DFT results

compound	functional	remark	activation barrier relative to the adsorbed reactant [eV]
HCOO(ads) → HCO(ads) + O(ads) on the Ru(10-11) surface	rev-vdW-DF2	this method missed its lab check	0.76
BHCl(ads) → BCl(ads) + H(ads) on the Mo(321) surface	r2SCAN+rVV10//rev-vdW-DF2	the same calculation in rev-vdW-DF2 missed its lab check	0.29